First-principles data

Crystal & Symmetry & Case & Theory & Remark & Result \\
\hline
MgO (magnesium oxide) & - & copper substitutional on magnesium, charge 0, spin 1/2, about D4h symmetry, nucleus: O with 1 Cu at 2.03 Å and 5 Mg at 2.11 to 2.17 Å, 2.03 Å from the atom with the most spin, mean of 2 alike & r2SCAN on HSE06 geometries & - & ¹⁷O quadrupole coupling constant -3.09 MHz; net unpaired spin inside the atomic Voronoi polyhedron 0.091 electrons \\
monoclinic HfO2 & P21/c & Mg on Hf's site next to Y on Hf's site, charge 0, spin 1/2, about C1 symmetry, nucleus: O with 1 O at 1.32 Å, 1 Hf at 2.26 Å and 1 Y at 2.39 Å, 1.32 Å from the atom with the most spin & HSE06 & the sign means little, as η is near 1 & ¹⁷O quadrupole coupling constant -14.6 MHz; asymmetry parameter η 0.94 \\
β-gallium(III) oxide & #12 & mercury substitutional on gallium, charge +1, spin 1, on the Ga site with 6 O at a mean 2.00 Å, about Cs symmetry, nucleus: O with 3 Ga at 1.89 to 2.13 Å and 1 Hg at 2.14 Å, 2.14 Å from the atom with the most spin & r2SCAN on HSE06 geometries & - & ¹⁷O quadrupole coupling constant -4.02 MHz; net unpaired spin inside the atomic Voronoi polyhedron 0.252 electrons \\
α-Al2O3 & R-3c & C on O's site next to Ga on Al's site, charge -1, spin 1/2, about C1 symmetry, nucleus: O with 3 Al at 1.85 to 1.93 Å and 1 Ga at 1.94 Å, 3.01 Å from the atom with the most spin & r2SCAN on HSE06 geometries & - & ¹⁷O quadrupole coupling constant 2.22 MHz; net unpaired spin inside the atomic Voronoi polyhedron 0.015 electrons \\
α-quartz SiO2 & P3221 & Cd on Si's site, charge -1, spin 1/2, about C1 symmetry, nucleus: O with 1 Si at 1.57 Å and 1 Cd at 2.05 Å, 2.97 Å from the atom with the most spin & r2SCAN on HSE06 geometries & the sign means little, as η is near 1 & ¹⁷O quadrupole coupling constant 1.70 MHz \\
HfSiO4 & I41/amd & Al on Si's site next to F on O's site, charge -1, spin 1/2, about Cs symmetry, nucleus: O with 1 Si at 1.60 Å and 2 Hf at 2.18 to 2.19 Å, 2.18 Å from the atom with the most spin, mean of 2 alike & DD-PBE0 on HSE06 geometries & this charge is never the stable one; the sign means little, as η is near 1 & ¹⁷O quadrupole coupling constant 2.74 MHz \\
orthorhombic Si2N2O (disilicon dinitride oxide) & #36 & bismuth substitutional on silicon, charge -2, spin 1/2, about C1 symmetry, nucleus: O with 1 Si at 1.60 Å and 1 Bi at 2.08 Å, 2.08 Å from the atom with the most spin & r2SCAN on HSE06 geometries & this charge is never the stable one & ¹⁷O quadrupole coupling constant 3.85 MHz; net unpaired spin inside the atomic Voronoi polyhedron 0.034 electrons \\
monoclinic zirconium dioxide & #14 & manganese substitutional on zirconium, charge -1, spin 2, about C1 symmetry, nucleus: O with 3 Zr at 2.07 to 2.13 Å, 2.78 Å from the atom with the most spin & r2SCAN on HSE06 geometries & - & ¹⁷O quadrupole coupling constant 1.83 MHz; net unpaired spin inside the atomic Voronoi polyhedron 0.014 electrons \\
cubic yttria & - & pair made of hydrogen in an interstitial position and an aluminum substitutional on yttrium, charge +2, spin 1/2, on the Y site with 6 O at a mean 2.28 Å, about C1 symmetry, nucleus: O with 4 Y at 2.23 to 2.38 Å, 2.75 Å from the atom with the most spin & DD-PBE0 on HSE06 geometries & the sign means little, as η is near 1 & ¹⁷O quadrupole coupling constant -1.04 MHz \\
rutile titanium dioxide & #136 & rhodium substitutional on titanium, charge +2, spin 3/2, about C2 symmetry, nucleus: O with 3 Ti at 1.93 to 1.99 Å, 4.5 Å from the atom with the most spin, mean of 4 alike & DD-PBE0 on HSE06 geometries & the ground state is unsure; the sign means little, as η is near 1 & ¹⁷O quadrupole coupling constant 1.30 MHz \\
ordered Hf0.5Zr0.5O2 & #7 & pair made of a nitrogen substitutional on oxygen and an aluminum substitutional on hafnium, polar orthorhombic phase, Hf and Zr in alternate (001) planes, charge -1, spin 1/2, on the O site with 2 Hf and 1 Zr at a mean 2.11 Å, about C1 symmetry, nucleus: O with 1 Al at 1.99 Å, 1 Hf at 2.01 Å and 1 Zr at 2.14 Å, 2.64 Å from the atom with the most spin & HSE06 & this charge is never the stable one; the sign means little, as η is near 1 & ¹⁷O quadrupole coupling constant -1.59 MHz; asymmetry parameter η 0.98 \\
ZnO (zinc oxide) & - & sulfur substitutional on oxygen, charge +1, spin 1/2, about C1 symmetry, nucleus: O with 4 Zn at 1.94 to 1.99 Å, 3.28 Å from the atom with the most spin & r2SCAN on HSE06 geometries & this charge is never the stable one; not fully relaxed; probably depends on the cell's size; sensitive to the k-mesh; the sign means little, as η is near 1 & ¹⁷O quadrupole coupling constant 0.95 MHz \\